DFT results

With r²SCAN+U, we obtain for MgNi2O4 in I41/amd an average volume per atom of 10.0 A^3/atom.

Calculations on Al10MgO16 in R3m with HSE06 hybrid DFT yield a calculated energy band gap of 6.57 eV.